First-principles data

## ordered Sr1.5Ca1.5ScIrO6 (R32), (11-20) surface
r²SCAN results
surface energy γ: 1.00 J m-2

## Ta7N9 (C2/m), (10-1) surface
r²SCAN results
surface energy γ: 1.44 J m-2